Simulation summary

When the reaction O-H* + Ru(EtCp)2 → O-Ru(EtCp)* + EtCpH (Ru(EtCp)2 = bis(ethylcyclopentadienyl)ruthenium) at a full inhibitor layer of trimethoxy(phenyl)silane (bound by SiPh(OMe)3 + H* → SiC8H11O2* + CH4O; 2.1 per nm²) on OH-terminated amorphous SiO2 (4.1 OH nm⁻²) (supercell area of 1.45 nm²) is calculated with ωB97M-V//r²SCAN+rVV10 (remark: not checked against measurements; one patch of a glass that a learned potential made; the slab has a lower form), the transition-state energy (relative to the separated reactants) is 2.16 eV, the activation barrier (from the adsorbed state) is 3.04 eV, the reaction energy (from the separated reactants to the adsorbed products) is 1.23 eV and the reaction energy (from the separated reactants to the separated products) is 1.85 eV.